RPBE gives the (0001) surface plane of titanium gallium silicide Ti6GaSi (space group P-6m2, No. 187) (remark: on the Ti3Si side of (0001), with the saddle 0.99 eV below the gas) a DFT-RPBE N2 dissociation barrier starting from the gas-phase molecule of 0.00 eV. RPBE predicts that the (01-18) surface of Ti4CN3 (space group R-3m) (remark: on (01−18), next to C and Ti) has a DFT-RPBE N2 dissociation barrier starting from the gas-phase molecule of 3.08 eV and a RPBE energy of N2 fragments coadsorbed on neighboring sites of 0.71 eV. RPBE predicts that the (100) surface of Zr10ReSb5 (space group I422) (remark: on (100), with the saddle 1.77 eV below the gas) has a DFT-RPBE N2 dissociation barrier starting from the gas-phase molecule of 0.00 eV. RPBE predicts that the (0001) surface plane of Sr-Cu compound SrCu (space group P6_3/mmc, No. 194) (remark: on (0001), next to Cu and Sr) has a DFT-RPBE N2 dissociation barrier starting from the gas-phase molecule of 1.81 eV, a RPBE energy of N2 fragments coadsorbed on neighboring sites of 0.77 eV and a transition-state energy E_TS for dissociative adsorption of N2 with the RPBE functional of 1.806 eV.